We ran LAK on r²SCAN geometries on an O atom (bonded to 1 In, 1 Ga and 1 Zn at 1.89 to 2.05 Å) in amorphous InGaZnO4 of low density (5.24 g/cm³) (defect-free, quenched sample 4) (remark: such values missed their lab check; a learned potential made the glass) and found that its ¹⁷O quadrupolar coupling constant C_Q is 4.43 MHz.